DFT results

SiC (space group P63mc), (0001) 1SSF(3,1), 4H polytype, Zhdanov numbers counted towards the Si face, under 3% tensile strain along the plane's normal, counting the work against that constant stress | PBEsol on r²SCAN geometries | electron potential-energy step across the fault, towards the cation face: -0.002 eV